Formula; Space group; Method; Remark; Formation energy per atom [eV/atom]; experiment
FeLiNa2H6; P-3m1, no. 164; DFT (LDA); -; -0.31; -
Au3SrGe; P4/nmm, no. 129; GAM; doubtful: it includes the strain energy of another functional's geometry; -0.27; -
PbInYCl6; P312, no. 149; DFT (r2SCAN); -; -1.83; -
MoTi2Se3Te3; P3m1; rev-vdW-DF2; -; -0.73; -
RhSr3C3P2N; Pm, no. 6; LAK; doubtful: it includes the strain energy of another functional's geometry; -0.45; -
ZrHfCN; P4mm, no. 99; DFT (r2SCAN); -; -1.61; -
Al5Mn2Mo; I4/mmm, no. 139; DFT (r2SCAN); doubtful; -0.29; -
CaO6Br2; C2/c, no. 15; DFT (r2SCAN); -; -0.72; CaO6Br2 (phase not stated): formation enthalpy -171.8 kcal/mol